{"compound": "TiNbCo4", "space_group": "F-43m, no. 216", "system": "+1.5% biaxial strain parallel to (110)", "method": "revPBE", "density of states within about 0.2 eV of the Fermi level [states/eV per atom]": 1.547}